[B1WC] Y2ScGaO6 (R-3): calculated minimum direct band gap = 6.005 eV, median optical transition energy E_med = 9.888 eV
[hybrid DFT (HSE06)] Na2ScAsSe2S2 (P2/m), at the lattice parameters of Na2ScSbSe2S2: calculated minimum direct band gap = 2.076 eV, reciprocal of the direction-averaged inverse hole effective mass = 0.390 m₀
[PBE0] PbZnSSe (P63mc), on the lattice of HgZnSSe: calculated minimum direct band gap = 1.844 eV
[HSE06+D3] SnF4 (C2/c): calculated minimum direct band gap = 5.472 eV
[hybrid DFT (HSE06)] SrSiCl6 (Fm-3m): calculated minimum direct band gap = 4.084 eV
[DD-r²SCANH] La2Te2HF (P-6m2): calculated minimum direct band gap = 2.716 eV
[PBE0] Ge2N2O (Cmc21), +1.5% uniaxial strain along [100]: calculated minimum direct band gap = 5.194 eV
[DFT (PBEsol)] K2ScInO4 (P-6m2), -1% biaxial strain parallel to (0001): calculated minimum direct band gap = 2.575 eV